Task: estimate the r²SCAN with semicore states result for a Zn atom (bonded to 4 O at 1.89 to 1.95 Å) in amorphous InGaZnO4 (defect-free, quenched sample 1) (remark: such values missed their lab check; a learned potential made the glass).
Answer: quadrupole coupling C_Q of ⁶⁷Zn -12.1 MHz